Simulation summary

When a neutral N atom on C's site in H-covered 3C-SiC(001)-2×1 (1.52 nm² cell) is calculated with rev-vdW-DF2//r²SCAN+rVV10 (remark: r2SCAN+rVV10 missed its lab check), the segregation energy from the eighth atomic layer to the second atomic layer (negative if favourable) is 0.29 eV, the segregation energy from the eighth atomic layer to the fourth atomic layer (between the dimer rows) (negative if favourable) is 0.18 eV, the segregation energy from the eighth atomic layer to the fourth atomic layer (under a dimer row) (negative if favourable) is 0.17 eV and the E$_{seg}$(8→6) (negative = favourable) is 0.12 eV.